At the PBE level, the GeLaPt₂Si(100) surface [P4/nmm, no. 129] (6.5-Å-thick slab) shows a surface energy of 1.17 J/m².

At the HSE06 level, O₈Si₂SnTi [P3m1, no. 156] shows a calculated band gap of 5.31 eV.

According to PBEsol, a neutral Nb vacancy (5-fold site) in Nb4CN2 [I-4m2] (35-atom cell, from the pure elements) has a formation energy of 3.42 eV.

According to PBE, Ge3C [P-6m2] has a density of states within about 0.4 eV of the Fermi level of 0.167 states/eV per atom.

At the PBE level, the CoCu₃(001) surface [Cmcm, no. 63] (3.5-Å-thick slab) shows a work function of 4.58 eV.

At the PBE level, yttrium monoaluminate [R-3c, no. 167] shows a lattice constant a of 5.305 Å, a lattice constant c of 12.75 Å, a density of 5.254 g/cm³, a mean distance to the nearest neighbour of 1.975 Å and a mean distance from Al to its 6 nearest neighbours of 1.908 Å. Experimentally, YAlO3 (orthorhombic, Pnma) has a density of 5.35 g/cm³ (single crystal, undoped).

At the r2SCAN level, neutral antisite hafnium on the indium sublattice (Hf_In) in hafnium indium carbide MAX phase (cell size N_atoms = 32) shows a density of states within about 0.4 eV of the Fermi level of 0.366 states/eV per atom.

At the AM05 level, the B1 rubidium fluoride(001) surface (11.5-Å-thick slab) shows an ionization energy of 5.34 eV.

At the HSE06@PBE level, the tetragonal zirconium oxide sulfide(100) surface (3.6-Å-thick slab) shows a calculated smallest direct gap of 3.632 eV.

At the PBEsol level, ordered Cs₂HgTe₀.₅S₁.₅ [Pm, no. 6] shows an electron effective mass of 0.50 electron masses.

At the PBE level, a nanosheet of CuO₂Sn [P4mm, no. 99] (layer count 1) (remark: doubtful: it includes the strain energy of another functional's geometry) shows a formation energy of -0.75 eV per atom.

At the PBE level, the Ru₂TaTi(110) surface [P4/mmm, no. 123] (8.7-Å-thick slab) shows a work function of 4.63 eV.

At the PBEsol level, the (100) surface of Ga2AlP3 [Imm2] (5.8 Å film) shows a surface energy of 0.98 J/m².

According to PBEsol, C₃LiN₃Na₂O₃ [Cm, no. 8] has an electron effective mass of 0.67 electron masses.

At the PBE level, the distrontium copper trioxide(001) surface [Immm, no. 71] (19.1-Å-thick slab) (remark: doubtful) shows a density of states within about 0.2 eV of the Fermi level of 0.121 states/eV per atom.

At the LDA level, Mg substituting for Al in Ga2AlBi3 [P3m1] (1 in 4) shows a density of states within about 0.4 eV of the Fermi level of 0.172 states/eV per atom.

According to HSEsol, the O₆TeW(10-10) surface [R-3, no. 148] (5.9-Å-thick slab) has a calculated band gap of 3.45 eV.

According to PBE+D2, VMoCo2Ni2 [C2] has a density of states within about 0.4 eV of the Fermi level of 1.172 states/eV per atom.

At the PET-OMat-S (machine-learned potential) level, neutral hydrogen in an interstitial position (Hᵢ) in Co₆TaTi [P4/mmm, no. 123] (relative to the pure elements, supercell of 32 atoms) shows a formation energy of -0.27 eV.

According to PBE0, neutral antisite aluminum on the arsenic sublattice (Al_As) (site 4 of 6) in Al₇As₆P [R3m, no. 160] (cell size N_atoms = 56) (remark: doubtful) has a net spin moment of the cell of 2 μB.

At the r2SCAN level, a nanosheet of BiIn₂SbTe₆ (remark: doubtful) shows an ionization energy of 5.31 eV.

According to PBE, a neutral missing silicon atom (v_Si) (site 2 of 2) in alpha-trisilicon tetranitride [P31c, no. 159] (cell size N_atoms = 28) has a net spin moment of the cell of 4 μB and a largest spin moment on one atom of 0.612 μB.

At the PBEsol level, BaBiClSr [P4/mmm, no. 123] shows a calculated band gap of 0.00 eV.

According to PBE, the AgCuLa(11-20) surface [P-6m2, no. 187] (4.6-Å-thick slab) has a mean distance to the nearest neighbour of 2.830 Å, a distance between the film's outermost nuclei of 2.976 Å and a shortest distance between two atoms of 2.750 Å.

At the rev-vdW-DF2 level, a nanosheet of ordered W₀.₅Mo₀.₅S₀.₅Te₁.₅ [Pmc2₁, no. 26] (2-layer slab) (remark: doubtful) shows an ionization energy of 4.46 eV.

At the PBEsol level, gallium incorporated on the silicon sublattice (Ga_Si) (site 6 of 6) in ordered Ge₀.₂₅Si₀.₇₅ [Pmm2, no. 25] (5.56% Ga substitution) (remark: doubtful) shows a mean distance from the doped site to its 4 nearest neighbours of 2.386 Å.

At the r2SCAN level, P substituting for C in C [Fd-3m] (1 in 54) shows a calculated widest gap near the Fermi level of 3.931 eV and a calculated gap between filled and empty levels of 0.000 eV. Measurements on undoped C (diamond, Fd-3m) find a band gap of 5.5 eV (300 K).

According to PET-MAD-S 1.6+D3(BJ) (machine-learned potential), a nanosheet of ordered SnS₁.₅Se₀.₅ [Pmc2₁, no. 26] (layer count 1) has a cleavage energy of 0.30 J/m².

At the r²SCAN+rVV10 level, the RhRu(001) surface [C2/m, no. 12] (16.5-Å-thick slab) (remark: doubtful: it includes the strain energy of another functional's geometry) shows a surface energy of 3.11 J/m².

According to PBE, the (110) surface of CdO [Fm-3m] (15.2 Å film) has a mean distance to the nearest neighbour of 2.328 Å, a distance between the film's outermost nuclei of 13.29 Å and a shortest distance between two atoms of 2.269 Å.

According to PBE, a neutral missing indium atom (v_In) (next to 3 As and 1 P) in As₂In₃P [Imm2, no. 44] (cell size N_atoms = 30) has a calculated gap between filled and empty levels of 0.000 eV.

According to LDA, the (11-20) surface of Al2GaP2As [P3m1] (7.9 Å film) has an ionization energy of 5.54 eV.